- 2H-MoS2 (P63/mmc), Se on S's site next to interstitial H, 2H polytype, at the measured lattice, charge +1, atom: S with 1 H at 1.37 Å and 3 Mo at 2.37 Å, 1.4 Å from the defect: HSE06 ΔSCF on r2SCAN geometries (remark: such values missed their lab check, which had only other elements) binding-energy shift of the S 2p photoemission peak from its position in the defect-free material 2.19 eV